tetragonal Li$_{3}$MgAl$_{4}$ (P$\bar{4}$m2), neutral Mg-on-Al antisite (MgAl) (next to 4 Al and 8 Li), supercell of 32 atoms by r²SCAN+D3(BJ) (remark: doubtful) => DOS near E$_{F}$ (about ±0.4 eV) 0.278 states/eV per atom
orthorhombic ordered GaP$_{0.875}$As$_{0.125}$ (Fmm2), Si on the Ga site (SiGa) (site 4 of 4), 1/24 substitution by r²SCAN+D3(BJ) (remark: doubtful) => ΔE$_{sub}$ 1.72 eV